aqueous conversion of [Fe(C10H12N2O8)(OH)]²⁻ (distorted pentagonal bipyramidal, sextet, ligand bound by 2 amine N and 4 carboxyl O) to [Fe(C10H12N2O8)(OH)]²⁻ (octahedral, sextet, ligand bound by 2 amine N and 3 carboxyl O), ligand, in any protonation state: ethylenediaminetetraacetate
functional: PBE0-D3(BJ)/SMD//B3LYP-D4 with no outer waters
remark: not checked against measurements
standard Gibbs energy change at 25 °C: -10.7 kJ/mol

Si monovacancy in the vicinity of the Si₀.₅Ge₀.₅(001)/SiO₂ interface with Si₀.₅Ge₀.₅ biaxially strained to the Si lattice parameter, 0.6 Å into the amorphous SiO2 from interface 1, at a site bonded to 1 Ge + 2 O + 1 Si
functional: DFT-HSE06
remark: one site in one model; its rebonding leaves an atom further out short of a bond
net spin moment (charge state -1): 1 μB
shortest distance across the vacancy, Si-Ge (charge state -1): 2.43 Å
largest Hirshfeld spin of one atom, on Ge (charge state -1): 0.48 μB